At the r2SCAN+rVV10 shifted to the HSE06 gap level, KTlPdBr₆ in #5 shows a computed offset of the absorption onset above the band gap of 0.25 eV, an E_onset (direct absorption, α = 10/μm) of 2.90 eV, a direct-transition absorption coefficient α(589 nm) of 0.00 per μm and a limiting efficiency of a 0.5-micrometre-thick solar cell based on the direct absorption spectrum of 14.7 %.

According to r2SCAN shifted to the HSE06 gap, CuS₃Br in #53 has a computed offset of the absorption onset above the band gap of 0.25 eV, an E_onset (direct absorption, α = 10/μm) of 3.11 eV, a direct-transition absorption coefficient α(589 nm) of 0.00 per μm and a limiting efficiency of a 0.5-micrometre-thick solar cell based on the direct absorption spectrum of 6.8 %.

According to r2SCAN+rVV10 shifted to the HSE06 gap, Ca6AsP2Cl3 in C2/m has a computed offset of the absorption onset above the band gap of 0.24 eV, an E_onset (direct absorption, α = 10/μm) of 2.73 eV, a direct-transition absorption coefficient α(589 nm) of 0.00 per μm and a limiting efficiency of a 0.5-micrometre-thick solar cell based on the direct absorption spectrum of 12.5 %.

According to r2SCAN shifted to the HSE06 gap, SrPdGeO₅ in #15 has a computed offset of the absorption onset above the band gap of 0.28 eV, an E_onset (direct absorption, α = 10/μm) of 2.96 eV, a direct-transition absorption coefficient α(589 nm) of 7.7 per μm and a limiting efficiency of a 0.5-micrometre-thick solar cell based on the direct absorption spectrum of 24.4 %.